DFT results

GGA-PBEsol predicts that the (11-20) face of Co<sub>2</sub>CuNi (#160) (d<sub>slab</sub> = 3.7 Å) has a density of states within about 0.2 eV of the Fermi energy of 1.120 states/eV per atom, a spin polarisation near the Fermi level of -70.11 % and a largest atomic spin magnetic moment of 1.908 μB.

DFT-LDA gives the (11-20) face of N<sub>2</sub>SbU<sub>2</sub> (#164) (d<sub>slab</sub> = 3.8 Å) a density of states within about 0.2 eV of the Fermi energy of 2.795 states/eV per atom, a spin polarisation near the Fermi level of 92.19 % and a largest atomic spin magnetic moment of 1.105 μB.

HSE predicts that the (100) face of SbScTe (#62) (d<sub>slab</sub> = 15.0 Å) has a density of states within about 0.2 eV of the Fermi energy of 0.216 states/eV per atom.

r²SCAN gives the (11-20) face of HfNW (#156) (d<sub>slab</sub> = 6.2 Å) a density of states within about 0.2 eV of the Fermi energy of 0.459 states/eV per atom.

r²SCAN predicts that the (010) face of AgBiNi<sub>3</sub>Sn<sub>2</sub> (#8) (d<sub>slab</sub> = 4.2 Å) has a density of states within about 0.2 eV of the Fermi energy of 0.808 states/eV per atom.

r²SCAN predicts that Au<sub>4</sub>Ta (#139) has a density of states within about 0.2 eV of the Fermi energy of 0.407 states/eV per atom.

DFT-LDA gives a (010) film of RuIrCo3 (about 7 Å thick (on the ordered crystal's own axes), with Rh for the outermost Co) a density of states within about 0.2 eV of the Fermi energy of 1.646 states/eV per atom, a spin polarisation near the Fermi level of 2.64 % and a largest atomic spin magnetic moment of 0.651 μB.

r2SCAN+SOC predicts that CLaSc (#59) has a density of states within about 0.2 eV of the Fermi energy of 0.846 states/eV per atom.

r²SCAN gives CGe<sub>3</sub>Si<sub>2</sub> (#156) a density of states within about 0.2 eV of the Fermi energy of 0.073 states/eV per atom.

HISS+SOC predicts that the (100) surface of MgIrZn2 (I4/mmm) (7.6 Å film) (remark: doubtful) has a density of states within about 0.2 eV of the Fermi energy of 0.433 states/eV per atom.

DFT-LDA gives the (110) surface of Nb5V (C2/m) (6.1 Å film) a density of states within about 0.2 eV of the Fermi energy of 1.348 states/eV per atom.

HSEsol predicts that the (100) face of IrV<sub>5</sub> (#65) (d<sub>slab</sub> = 8.5 Å) has a density of states within about 0.2 eV of the Fermi energy of 0.673 states/eV per atom.

HSE gives the (010) surface of PdAuBi4 (P21/c) (6.8 Å film) (remark: doubtful) a density of states within about 0.2 eV of the Fermi energy of 0.477 states/eV per atom.

GGA-PBEsol predicts that the (010) face of AlGaInSb<sub>3</sub> (#38) (d<sub>slab</sub> = 8.7 Å) has a density of states within about 0.2 eV of the Fermi energy of 0.343 states/eV per atom.

HSE gives the (001) face of Co<sub>2</sub>InY (#51) (d<sub>slab</sub> = 14.1 Å) a density of states within about 0.2 eV of the Fermi energy of 0.347 states/eV per atom, a spin polarisation near the Fermi level of 28.17 % and a largest atomic spin magnetic moment of 2.086 μB.

GGA-PBEsol predicts that the (110) face of AgGaSr<sub>2</sub> (#123) (d<sub>slab</sub> = 13.5 Å) (remark: doubtful) has a density of states within about 0.2 eV of the Fermi energy of 0.765 states/eV per atom.